Within LAK on r2SCAN geometries, an O atom (bonded to 1 In and 2 Ga; 2.91 Å from the defect) at an O vacancy (charge 0; the missing O was bonded to 2 In and 1 Ga; nearest metals Ga at 1.7 Å, In at 1.9 Å, In at 2.7 Å, In at 3.5 Å and In at 3.6 Å) in InGaZnO4 with an amorphous structure (remark: such values missed their lab check; a learned potential made the glass) is found to have a ¹⁷O quadrupole coupling constant (C_Q) of 4.27 MHz.